Crystal & Case & Theory & Remark & ZPE-uncorrected reaction energy (electronic energies only) [eV] & ΔrG at 200 °C, pi = 1 bar for every gas [eV] & ΔrG at 300 °C, pi = 1 bar for every gas [eV] & ΔrG at 400 °C, pi = 1 bar for every gas [eV] \\
\hline
reaction 2 Co(Me-amd)2(g) + 11 AlH3(N(CH3)3)(g) → Co2Al9(s) + 2 AlH2(Me-amd)(g) + 11 N(CH3)3(g) + 2 CH3CN(g) + 2 HCN(g) + 31/2 H2(g) + 2 CH4(g) & Me-amd: N,N'-dimethylacetamidinate & r2SCAN+rVV10//rev-vdW-DF2 & this method missed its lab check, putting depositions too far uphill & -2.09 & -16.15 & -18.79 & -21.46 \\